Simulation summary

At the r2SCAN level, Ba2TlNbO6 in I4/m shows a bulk modulus K of 140 GPa.
At the r2SCAN level, chalcopyrite CdGeAs2 in I-42d (+1.5% uniaxial strain along [110]) shows an atomic volume of 25.4 Å3/atom.